{"compound": "S substituting for Si at the metastable form of the coincidence interface of Si-terminated NiSi2(111) with N-terminated TiN(111)", "system": "one solute atom per 0.88 nm², matched at 7:12 surface cells, rotated by 10.9°, TiN strained by -2.8% and -2.8%", "method": "r²SCAN", "remark": "not checked against measurements; an idealized interface, with no sites tried inside the TiN; the clean interface may be only metastable; the conductor would break within itself first; the fracture surfaces are metastable", "free-surface segregation energy from a substitutional site in bulk NiSi2 (negative if bound) (solute on the NiSi2 fracture surface) [eV]": -3.05}
{"compound": "Ni substituting for Si at the coincidence interface of Si-terminated NiSi2(111) with Ta-terminated WC-type TaN(0001)", "system": "one antisite atom per 0.88 nm², matched at 7:12 surface cells, rotated by 10.9°, TaN strained by -1% and -1%", "method": "r²SCAN", "remark": "not checked against measurements; an idealized interface, with no sites tried inside the TaN; the host has moments that may be an artifact; the conductor would break within itself first", "free-surface segregation energy from a substitutional site in bulk NiSi2 (negative if bound) (antisite atom on the NiSi2 fracture surface) [eV]": 0.46}